Simulation summary

Compound	Case	Theory	Remark	Interatomic distance across the former Cl–Cl bond in the product [Å]	Residual Mayer bond order of the cleaved Cl-Cl bond in the product	new Ru–Cl bond length in the product [Å]	Mayer bond index for the Ru-Cl bond formed in the product	Hirshfeld charge at the Ru center of the product [e]
the gas-phase oxidative addition Ru(tmm)(CO)2 + Cl2 → Ru(tmm)Cl2(CO)2	tmm: trimethylenemethane	ωB97X-D3(BJ)	a species has a lower, rearranged form	4.57	0.03	2.41	0.88	0.37